With HSE06, we obtain for near-interface oxygen vacancy in a-HfO2/a-InGaZn4O7 (at a depth of 1.8 Å in amorphous HfO2 from interface 1) (remark: one site in one model; shallow levels aren't counted; the defect moves or rebonds away from this site; a lower structure may be missing) a most stable charge state over the full E_F range of the a-InGaZn4O7 bandgap of 2 e.

With TASK, we obtain for a Zn vacancy with added 2 H near the interface of amorphous Al2O3 on amorphous InGaZn4O7 (2.4 Å into the amorphous InGaZn4O7 from interface 1) (remark: one site in one model; shallow levels aren't counted) a most stable charge state over the full E_F range of the a-InGaZn4O7 bandgap of 0.00 e.